Calculated properties

Formula & System & Theory & Remark & Result \\
\hline
a-SiO$_2$ slab carrying 1.4 free OH per nm² of surface & etch step (*O)SiF3 + HCl(g) → *OH + SiClF3(g) (HCl breaking the last Si-O back bond; once the site has reacted with 2 HF), reacting Si initially has nearest neighbors F at 1.56, 1.57 and 1.58 Å and O at 1.59 Å and loses its bond to the one at 1.59 Å, 1.45 nm² cell & r2SCAN+rVV10 & not checked against measurements; one patch of a glass that a learned potential made; one site of one small amorphous model; the surface is metastable, as it has a lower form & E$_{ads}$ = E(surface + reactant) − E(surface) − E(reactant) -0.41 eV; reaction energy ΔE$_r$ (free reactants → free products) 0.59 eV; final-state energy relative to the separated reactants (products still adsorbed) 0.04 eV; E$_{des}$ of the gaseous product 0.55 eV \\
hydroxylated α-Al$_2$O$_3$(0001) with 15.3 bridging OH/nm² & reaction (O)2AlEt* + H2O → (O)2Al(OH)* + C2H6 (co-reactant's ligand exchange; following O-H* + AlEt3 → O-AlEt2* + C2H6 and then O-H* + O-AlEt2* → (O)2AlEt* + C2H6; the grafted Al is bonded to two O and one OH of the surface), periodic surface cell, 1.37 nm² & r2SCAN+rVV10 & not checked against measurements & adsorption energy before reaction, E(adsorbed) − E(separated) -0.67 eV; net reaction energy including product desorption, from separated reactants to separated products -1.58 eV; reaction energy excluding product desorption (separated reactants to adsorbed products) -1.84 eV; desorption energy of the volatile product 0.26 eV \\
Si(111) whose top-layer Si atoms each carry one F & etch step ClF(g) → Cl (on the site's own Si) + F (on the site's own Si), with the surface's Si-Si (the named bond) and Si-F parted, and Si-F formed (the first reaction of ClF near the Si-Si back bond of (*Si)3SiF), 1.15 nm^2 surface supercell & RPBE//r2SCAN+rVV10 & not checked against measurements & E$_{ads}$ of the reactant prior to reaction (more negative = stronger binding) 0.28 eV; reaction energy relative to the separated reactants -2.71 eV \\
Ge(111) whose top-layer Ge atoms each carry one F & etch step (*Ge)3GeF + MeOH(g) → (*Ge)3Ge(OCH3) + HF(g) (MeOH replacing F), 1.25 nm^2 surface supercell & ωB97M-V//r2SCAN+rVV10 & not checked against measurements & E$_{ads}$ of the reactant prior to reaction (more negative = stronger binding) -0.70 eV; reaction energy ΔE = E(separated products) − E(separated reactants) -0.07 eV; E(adsorbed products) − E(separated reactants) -0.54 eV; energy to desorb the gaseous product 0.47 eV \\